{"formula": "Au3BaSi", "sg": "R3m, #160", "xc": "r²SCAN", "permittivity at 633 nm (ε1)": -5.2, "permittivity at 633 nm (ε2)": 12}
{"formula": "ZnHf4Ge", "sg": "P4/mcc, #124", "xc": "r²SCAN", "permittivity at 633 nm (ε1)": 1.8, "permittivity at 633 nm (ε2)": 15}
{"formula": "TiMnN2", "sg": "I41/amd, #141", "xc": "r²SCAN", "permittivity at 633 nm (ε1)": -2.3, "permittivity at 633 nm (ε2)": 7.2}
{"formula": "AlMg8", "sg": "I4/mmm, #139", "xc": "r²SCAN", "permittivity at 633 nm (ε1)": -35, "permittivity at 633 nm (ε2)": 12}
{"formula": "Ca3PtSn3Ge2", "sg": "P-62m", "xc": "r²SCAN", "permittivity at 633 nm (ε1)": -0.09, "permittivity at 633 nm (ε2)": 25}
{"formula": "CaCu2Zn5", "sg": "Immm", "xc": "r²SCAN", "permittivity at 633 nm (ε1)": -22, "permittivity at 633 nm (ε2)": 11}
{"formula": "AlPt12Sc3", "sg": "P4/mmm, #123", "xc": "r²SCAN", "permittivity at 633 nm (ε1)": 16, "permittivity at 633 nm (ε2)": 27}
{"formula": "YIrZn", "sg": "Cmcm", "xc": "r²SCAN", "permittivity at 633 nm (ε1)": -1.0, "permittivity at 633 nm (ε2)": 15}